Calculated properties

- O interstitial near the Al2O3/4H-SiC(0001) interface, 0.4 Å into the amorphous Al2O3 from interface 2, the C face, (000-1), of 4H-SiC against Al2O3, bonded to 1 C + 2 Si at charge +2, bonded to 1 Al + 1 C at charge -2: DFT-HSE06 (remark: one site in one model; a metastable level; its depth differs with its charge; this method missed its lab check) E(+2/+1) − E_V in terms of the 4H-SiC valence band edge 0.84 eV, thermodynamic charge-transition level ε(+2/+1) below the conduction-band minimum of 4H-SiC 2.29 eV, ε(+2/+1) − E_VBM, a-Al2O3 3.25 eV, E_CBM(a-Al2O3) − ε(+2/+1) 2.19 eV
- a-GaZnO (Ga:Zn = 1:5), O atom (bonded to 1 Ga and 3 Zn; 3.49 Å from the defect) at an O vacancy holding one H (charge -1; as H on metal; the missing O was bonded to 1 Ga and 3 Zn; nearest metals Zn at 1.6 Å, Zn at 2.2 Å, Zn at 2.2 Å, Ga at 2.3 Å and Zn at 3.3 Å): LAK on r2SCAN geometries (remark: such values missed their lab check; a learned potential made the glass; it may ionize in a larger cell; metals trap two of the electrons, and in HSE06 such forms are almost never as stable as charge +1; the sign means little, as η is near 1) ¹⁷O C_Q -2.07 MHz
- hexagonal lanthanum(III) oxide, Ba(La): DD-RSH-CAM nearest-neighbour Ba–O distance, charge state +2 2.46 Å, magnitude of the Ba displacement from its lattice site for defect charge +2 0.19 Å, nearest-neighbour Ba–O distance, charge state +1 2.51 Å, magnitude of the Ba displacement from its lattice site for defect charge +1 0.21 Å, nearest-neighbour Ba–O distance, charge state -1 2.54 Å, magnitude of the Ba displacement from its lattice site for defect charge -1 0.09 Å
- a-GaZnO (Ga:Zn = 1:2), O atom (bonded to 1 Ga and 3 Zn; 2.63 Å from the defect) at an O vacancy (charge 0; the missing O was bonded to 1 Ga and 3 Zn; nearest metals Zn at 1.6 Å, Zn at 1.7 Å, Ga at 1.8 Å, Zn at 2.3 Å and Zn at 3.5 Å): HSE06 on r2SCAN geometries (remark: such values missed their lab check; a learned potential made the glass) ¹⁷O C_Q 1.79 MHz
- GaN (gallium(III) nitride), Rh(Ga), charge state -1, total spin 3/2, approximate point group C3v: PBEsol on HSE06 geometries integrated spin density summed over all Ga sites 0.19 electrons, integrated spin density summed over all N sites 0.95 electrons, integrated spin density summed over all Rh sites 1.86 electrons
- monoclinic gallia, Ti(Ga), charge 0, spin 1/2, on the Ga site with 6 O at a mean 2.00 Å, about Cs symmetry, nucleus: Ga with 6 O at 1.93 to 2.07 Å, 3.07 Å from the atom with the most spin, mean of 2 alike: PBEsol on HSE06 geometries (remark: the isotropic part lacks core polarization) isotropic hf interaction constant a of ⁶⁹Ga 305 MHz, axial hyperfine coupling constant b of ⁶⁹Ga (with A∥ = a + 2b) 1.05 MHz
- cubic Cu (copper) in Fm-3m, substitutional-interstitial Ni-H pair (Ni on the Cu site), cell with 108 lattice sites, defect–defect distance 3.99 Å, 1 bridging host atom, H 6-fold coordinated to Cu: PBEsol on rescaled r2SCAN geometries (remark: not checked against measurements) binding energy of the complex (positive if association is favoured) 0.007 eV
- elementary step Al(acac)(CH3CH(CH2)CH3)2* → Al(CH3CH(CH2)CH3)2* + acac* over RuAl(110) with mixed Al/Ru termination, acac: acetylacetonate: harmonic transition-state theory on RPBE//rev-vdW-DF2 (remark: the barrier may be too low, as DFT didn't follow the whole path; DFT didn't follow the whole path; the reactant is unbound in this method, so this means little) log10 of the rate constant of the forward reaction in s⁻¹ at 200 °C 3.9, log10 of the rate constant of the forward reaction in s⁻¹ at 300 °C 5.7, log10 of the rate constant of the forward reaction in s⁻¹ at 400 °C 6.9
- tetragonal P42/nmc ZrO2 with Mg and W substituting 6.25% and 6.25% of the cations, respectively, cell and ions relaxed to zero stress, single Zr28Mg2W2O64 SQS cell: DFT-r2SCAN (remark: the same calculation in r2SCAN+rVV10 missed its lab check; the tetragonal cell is distorted, and is tetragonal only on average) mean static k value at fixed strain 48.7, smallest eigenvalue of the static ε_r tensor at zero strain change 19.7, middle principal static relative permittivity at fixed strain 52.5, largest principal static dielectric constant at fixed strain 74.0
- Ge(100)-(2×1), with one OH and one H on each dimer, and every OH on the same side of the row, Zr atom (in Cl3Zr; bonded to 3 Cl, and to 2 O of the surface) of the adsorbed product of the step O-H* + ZrCl4 → O-ZrCl3* + HCl, coverage 0.78 per nm²: PBEsol ΔSCF on r2SCAN+rVV10 geometries (remark: not checked against measurements; the product may have lower forms; less sure, as electrons probably drifted into a level that the hole pulls down; less sure for a transition metal in a compound) XPS chemical shift of Zr 3d5/2 vs. Zr bonded to 4 Cl in ZrCl4(g) -2.89 eV
- 5-layer MoSe2 with the layer registry AbA/BcB/CaC/BcB/CaC, sites labeled bottom to top, uppercase for anions and lowercase for cations: rev-vdW-DF2 (remark: not checked against measurements) ⟨φ⟩_2 − ⟨φ⟩_1 (layer averages of the electrostatic potential at the atoms, numbered from the lowest layer) -43.4 mV, ⟨φ⟩_3 − ⟨φ⟩_2 (layer averages of the electrostatic potential at the atoms, numbered from the lowest layer) -52.0 mV, ⟨φ⟩_4 − ⟨φ⟩_3 (layer averages of the electrostatic potential at the atoms, numbered from the lowest layer) 49.8 mV, ⟨φ⟩_5 − ⟨φ⟩_4 (layer averages of the electrostatic potential at the atoms, numbered from the lowest layer) -61.3 mV
- amorphous In-Ga oxide (In:Ga = 2:1), O atom (bonded to 2 In and 1 Ga at 1.85 to 2.09 Å), defect-free, quenched sample 8: LAK on r2SCAN geometries (remark: such values missed their lab check; a learned potential made the glass) ¹⁷O C_Q 4.94 MHz